Computed values

optB88-vdW on rev-vdW-DF2 geometries gives an ordered monolayer of the amine C18H39N (R-NH2 → RNH2*, R = octadecyl) on clean Ni(111) single-crystal surface (3.85 molecules per square nanometre, with 1 in the computational cell) (remark: not checked against measurements; uncertain by about 0.2 μB) a change in spin moment of the ferromagnetic slab upon adsorption of -0.2 μB per molecule.
r²SCAN+rVV10 on rev-vdW-DF2 geometries predicts that an ordered monolayer of the sulfonic acid C10H5F17O3S (R-SO3H → RSO3* + ½ H2, R = 1H,1H,2H,2H-perfluorodecyl) on clean Co(0001) single-crystal surface (2.72 molecules per square nanometre, with 1 in the computational cell) (remark: not checked against measurements; uncertain by about 0.2 μB) has a change in spin moment of the ferromagnetic slab upon adsorption of 0.7 μB per molecule.